[RPBE on rescaled PBEsol geometries] Ti (titanium) (P6₃/mmc, #194), triangular Ti islands of 15 atoms on the (0001) surface, unreconstructed, monolayer-high, unfaulted stacking, 6×6 supercell, one with A-type edges (square microfacets) and the other with B-type edges (triangular microfacets) (remark: not checked against measurements; includes the corners and the periodic images): energy difference between A-step and B-step islands (E_A − E_B) = 10.0 meV, [E(A-step island) − E(B-step island)]/(perimeter in atomic spacings) = 0.6 meV